First-principles data

compound	symmetry	system	method	remark	formation energy [eV]
In$_{2}$CuAgS$_{4}$	I$\bar{4}$	neutral Ag-on-Cu antisite, 32-atom cell, μ$_{i}$ = μ$_{i}$(pure element)	PBE+D3(BJ)	doubtful: it includes the strain energy of another functional's geometry	0.2
GaInAsSb	P3m1	neutral Ga-on-Sb antisite, 36-atom cell, μ$_{i}$ = μ$_{i}$(pure element)	GGA-PBE	doubtful: it includes the strain energy of another functional's geometry	0.9
TiWSi$_{2}$	Pmm2	neutral missing W atom, 32-atom cell, μ$_{i}$ = μ$_{i}$(pure element)	GGA-PBE	doubtful: it includes the strain energy of another functional's geometry	1.5
Ga$_{7}$InN$_{8}$	P3m1	neutral In-on-Ga antisite (site 7 of 7), 48-atom cell, μ$_{i}$ = μ$_{i}$(pure element)	PBEsol+D3	doubtful: it includes the strain energy of another functional's geometry	1.7
PtSrSi	P2$_{1}$3	neutral missing Si atom, 24-atom cell, μ$_{i}$ = μ$_{i}$(pure element)	GGA-PBE	-	3.0
HfSiO$_{4}$	Pmn2$_{1}$	neutral O self-interstitial, 48-atom cell, μ$_{i}$ = μ$_{i}$(pure element)	GGA-PBE	doubtful: it includes the strain energy of another functional's geometry	1.9
TaNbO5	Pm	neutral Ta vacancy, 28-atom cell, from the pure elements	GGA-PBE	-	16.8
Zn$_{3}$CdO$_{4}$	P3m1	neutral missing O atom (site 3 of 4), 32-atom cell, μ$_{i}$ = μ$_{i}$(pure element)	r²SCAN	-	2.1
perovskite-type NbRbO$_{3}$	Amm2	neutral missing O atom (next to 1 Nb), 30-atom cell, μ$_{i}$ = μ$_{i}$(pure element)	WC	doubtful: it includes the strain energy of another functional's geometry	4.7
AlIn$_{5}$P$_{6}$	P3m1	neutral missing P atom (site 1 of 6), 36-atom cell, μ$_{i}$ = μ$_{i}$(pure element)	PET-OMat-S (machine-learned potential)	-	2.1
SiO2	C2	neutral O vacancy (site 3 of 5), 24-atom cell, O-rich	GGA-PBE	doubtful	5.5
TiSiC$_{2}$	P3m1	neutral missing C atom (next to 3 Si and 1 Ti), -1.5% biaxial strain in the (0001) plane of the ordered structure, 32-atom supercell, referenced to the pure elements	GGA-PBEsol	-	1.8
alpha′-InAg$_{3}$	Pm$\bar{3}$m	neutral In-on-Ag antisite, 32-atom supercell, Ag-rich conditions	PBE+D3(BJ)	doubtful: it includes the strain energy of another functional's geometry	0.2
LiCl	Immm	neutral missing Cl atom, Li-rich chemical potentials, 32 atoms per supercell, biaxial ε$_{∥}$ = -2% in (110)	MACE-MPA-0+D3(BJ) (machine-learned potential)	-	-0.9
SiSn	P3m1	neutral missing Sn atom (site 1 of 3), 24-atom supercell, Si-rich conditions	GGA-PBEsol	-	2.2
SiC$_{7}$	P$\bar{4}$2m	neutral missing C atom (site 2 of 3), C-rich chemical potentials, 32 atoms per supercell, biaxial ε$_{∥}$ = -1% in (001)	GGA-PBE	-	3.1
Hf4CN3	Pm-3m	neutral Hf vacancy (next to 6 N), 32-atom cell, from the pure elements	GGA-PBEsol	-	3.1
NbTaP$_{2}$	Cm	neutral missing P atom (site 6 of 6), 36-atom cell, μ$_{i}$ = μ$_{i}$(pure element)	PET-OMAD-S (machine-learned potential)	-	4.2
Sb$_{4}$SSe$_{3}$Te$_{2}$	P1	neutral missing Sb atom (site 3 of 4), 30-atom cell, μ$_{i}$ = μ$_{i}$(pure element)	LDA	doubtful: it includes the strain energy of another functional's geometry	2.4
Sc$_{2}$O$_{2}$S	P6$_{3}$/mmc	neutral missing O atom, 30-atom cell, μ$_{i}$ = μ$_{i}$(pure element)	GGA-PBEsol	-	5.9
MnLiAs	P4/nmm	neutral Mn-on-As antisite, 24-atom cell, μ$_{i}$ = μ$_{i}$(pure element)	GGA-PBEsol	-	4.7
tetrataenite (FeNi)	-	neutral missing Fe atom, 32-atom supercell, Ni-rich conditions	GGA-PBEsol	-	1.9
Ga3AlO6	Cm	neutral O vacancy (site 3 of 6), 40-atom cell, from the pure elements	r²SCAN	doubtful: it includes the strain energy of another functional's geometry	5.4
Cd3SSeTe	P3m1	neutral Cd vacancy (next to 3 S and 1 Se), 24-atom cell, from the pure elements	GGA-PBEsol	-	3.0
GeSi$_{11}$	C2	neutral Li at an interstitial site, 36-atom supercell, Si-rich conditions	MACE-MPA-0 (machine-learned potential)	-	0.2
Mo4Se7Te	P3m1	neutral Te-on-Mo antisite (site 4 of 4), 48-atom cell, from the pure elements	PBE+D3(BJ)	-	5.1
MgCd4Se5	Cm	neutral Se vacancy (site 3 of 5), 30-atom cell, from the pure elements	PET-OMat-S+D3(BJ) (machine-learned potential)	-	2.6
Al$_{2}$YLaO$_{6}$	Imm2	neutral missing O atom (site 2 of 3), 60-atom cell, μ$_{i}$ = μ$_{i}$(pure element)	r²SCAN	-	6.8
TiZrHfGeO$_{8}$	I$\bar{4}$	neutral H at an interstitial site, 24-atom cell, μ$_{i}$ = μ$_{i}$(pure element)	MACE-MPA-0 (machine-learned potential)	-	0.2
Na4Mg4Sb3P	Cm	neutral Na vacancy (site 4 of 4), 48-atom cell, from the pure elements	GGA-PBE	doubtful: it includes the strain energy of another functional's geometry	1.5
Ga$_{2}$InN$_{3}$	P3m1	neutral missing N atom (site 2 of 6), 36-atom cell, μ$_{i}$ = μ$_{i}$(pure element)	GGA-PBEsol	-	3.5
MoWSSe$_{3}$	P3m1	neutral missing S atom, 24-atom cell, μ$_{i}$ = μ$_{i}$(pure element)	r²SCAN	doubtful: it includes the strain energy of another functional's geometry	3.5